Computed values

- reaction of adsorbed CH3OH with adsorbed O to give adsorbed CH3O and adsorbed OH on Ru(0001) pre-covered with 9.8 O atoms per nm², supercell area of 1.02 nm²: r2SCAN+rVV10//rev-vdW-DF2 (remark: not checked against measurements) reaction energy (each species adsorbed separately) 0.26 eV
- the reaction H2* → 2 H* on Rh(211) precovered with 2.2 hfac per nm², 1.78 nm² cell, hfac: hexafluoroacetylacetonate: RPBE//rev-vdW-DF2 (remark: not checked against measurements; it may split as it lands; the layer rearranges into a lower form than its reference; the search may have missed a lower arrangement of the layer) reaction energy (each species adsorbed separately) -0.68 eV
- H loss from SiHI2* to give SiI2* and H* on the Si-terminated (110) facet of Mo3Si already carrying 4.4 Cl adatoms per nm², supercell area of 1.35 nm²: r2SCAN+rVV10//rev-vdW-DF2 (remark: not checked against measurements; the layer rearranges into a higher form than its reference, and a lower one may exist) reaction energy (each species adsorbed separately) 0.07 eV
- the reaction Cu(acac)* → Cu* + acac* on Al/Cu-terminated θ-CuAl2(101), acac: acetylacetonate: optB88-vdW//rev-vdW-DF2 (remark: this method puts whole depositions too far uphill) reaction energy (each species adsorbed separately) -0.21 eV